Calculated properties

Within CCSD(T)//ωB97X-D3(BJ), cleavage of the InCl–F bond in gas-phase InFCl (remark: not checked against measurements) is found to have a bond dissociation energy at 0 K of 2.65 eV.
Within PBE0-D3(BJ)//ωB97X-D3(BJ), the gas-phase dissociation nPr → C3H6 + H (parent molecule: propyl radical) (remark: not checked against measurements) is found to have a bond dissociation energy at 0 K of 1.49 eV.